B3LYP-D4/C-PCM with no outer waters predicts that Ag(NH3)2⁺ (aq) (linear complex, total spin 0) has a bond length from Ag to ammonia of 2.134 Å.